{"compound": "ordered Mg0.75Zn0.25O", "space_group": "Cmmm", "system": "Al(Zn) defect, substituted fraction x = 1/4", "method": "DFT-PBE", "lattice parameter a [Å]": 6.046, "cell length b [Å]": 8.581, "lattice constant c [Å]": 3.031, "doped-site bond distance d_avg, averaged over the 6 nearest neighbours [Å]": 2.003, "atomic volume change ΔΩ/Ω0 [%]": 0.982}
{"compound": "Mg3CdSe2Te2", "space_group": "Cmm2", "method": "PBE+D3(BJ)", "electron effective mass [mₑ]": 0.14}
{"compound": "eta-Ni3Ti(0001) surface", "space_group": "P6_3/mmc", "system": "18.7 Å thick", "method": "r²SCAN+rVV10", "work function Φ [eV]": 5.1}
{"compound": "Ga3P2As", "space_group": "Imm2", "system": "(010) surface, 11.8 Å film", "method": "PET-OMat-S (machine-learned potential)", "surface energy σ [J m-2]": 0.7}
{"compound": "TaTiO4", "space_group": "P2_1/c", "method": "DFT-PBE", "crystal density [g cm⁻³]": 7.056, "average nearest-neighbor distance [Å]": 2.009, "lattice parameter a [Å]": 5.646, "cell length b [Å]": 4.772, "lattice constant c [Å]": 5.658, "β (conventional cell) [°]": 115.3}
{"compound": "Sn2Si9Ge", "space_group": "Fmm2", "method": "DFT-r2SCAN", "directional harmonic mean hole mass ⟨1/mh*⟩⁻¹ [mₑ]": 0.237, "Voigt–Reuss–Hill shear modulus [GPa]": 43.18, "Hill-averaged Young's modulus [GPa]": 108.6, "frequency of the highest optical mode at Γ in the computed cell [1/cm]": 491.6, "alloy formation enthalpy from the Fmm2 parent compounds SnSi3 and Si3Ge [meV atom⁻¹]": 4.364, "Poisson's ratio (Voigt–Reuss–Hill average)": 0.258}
{"compound": "PdTh", "space_group": "Pnma", "method": "DFT-PBEsol", "density of states N(E) averaged over approximately EF ± 0.4 eV [states/eV per atom]": 0.883}
{"compound": "ordered Ta0.5Nb0.5Al3(010) surface", "space_group": "C2/m", "system": "3.8 Å thick", "method": "DFT-PBEsol", "work function Φ [eV]": 4.3}
{"compound": "ScBN2(001) surface", "space_group": "C2/m", "system": "4.9 Å thick", "method": "DFT-PBE", "work function Φ [eV]": 4.5}
{"compound": "Cd2Zn2LaNaP4", "space_group": "Pm", "method": "DFT (LDA)", "remark": "doubtful: it includes the strain energy of another functional's geometry", "enthalpy of formation [eV atom⁻¹]": -0.5}
{"compound": "B3 zinc monoxide(110) surface", "system": "9.8 Å thick", "method": "PET-OMAD-S+D3(BJ) (machine-learned potential)", "surface energy σ [J m-2]": 1.4}
{"compound": "TiZrSr2O6", "space_group": "I4/m", "system": "La(Sr) defect, substituted fraction x = 1/8", "method": "DFT-PBEsol", "remark": "doubtful", "total magnetization of the cell [Bohr magnetons]": 0.355, "max. atomic spin moment ms [Bohr magnetons]": 0.060}
{"compound": "ordered Mg0.5Zn0.5O", "space_group": "C2/m", "method": "DFT-PBE", "enthalpy of formation [eV atom⁻¹]": -2.0}
{"compound": "indium gallium zinc oxide (InGaZnO4)", "space_group": "R3m", "system": "V(O)^0 defect (next to 3 In and 1 Zn), supercell size: 28 atoms, reference: pure elements", "method": "DFT-PBE", "defect formation energy [eV]": 4.0}
{"compound": "bcc elemental tantalum(001) surface", "system": "6.6 Å thick", "observed": "work function 4.15 eV (single crystal, (001) face)", "method": "DFT-PBEsol", "work function Φ [eV]": 3.9}
{"compound": "MoSiO4", "space_group": "Cmmm", "system": "F(O) defect (next to 1 Si), F doping level: 6.25%", "method": "DFT-PBE", "remark": "doubtful: the cells may differ in a second way, such as a distortion that only some of them made, so their differences needn't come from the stated change", "density of states N(E) averaged over approximately EF ± 0.4 eV [states/eV per atom]": 0.189}
{"compound": "AlIn4P3As2", "space_group": "R3m", "method": "PET-OMAD-S+D3(BJ) (machine-learned potential)", "remark": "without LO-TO splitting", "ω_max(Γ) [1/cm]": 437}
{"compound": "Hf6SrBaO12", "space_group": "R3m", "method": "DFT-PBE", "crystal density [g cm⁻³]": 9.194, "average nearest-neighbor distance [Å]": 2.162, "lattice parameter a [Å]": 12.15, "lattice constant c [Å]": 6.309, "average distance from Ba to its 6 nearest neighbors [Å]": 2.695, "average distance from Sr to its 6 nearest neighbors [Å]": 2.611}
{"compound": "In4CdAs4S(11-20) surface", "space_group": "R3m", "system": "4.3 Å thick", "method": "DFT-PBE", "IP [eV]": 5.2}
{"compound": "InCuF4", "space_group": "C2/m", "method": "DFT-HSE06", "theoretical band gap [eV]": 0.8}
{"compound": "metallic silver (Ag)", "space_group": "R-3m", "system": "(0001)-oriented surface, 21.3 Å thick", "observed": "Ag (Fm-3m): mean surface energy 1.12 J/m² (polycrystal)", "method": "DFT-PBEsol", "surface energy σ [J m-2]": 1.0}
{"compound": "PdPtGe2(100) surface", "space_group": "Pmn2_1", "system": "5.5 Å thick", "method": "DFT-PBEsol", "theoretical band gap [eV]": 0.0}
{"compound": "YRu3AlSi", "space_group": "P-6m2", "system": "neutral Ru-on-Al antisite, 36-atom cell, from the pure elements", "method": "DFT-PBEsol", "defect formation energy [eV]": 2.0}
{"compound": "Co3NiSi8", "space_group": "Fmmm", "system": "Ru substituting for Co (site 2 of 2), 1 in 6", "method": "r²SCAN+rVV10", "density of states N(E) averaged over approximately EF ± 0.4 eV [states/eV per atom]": 0.288}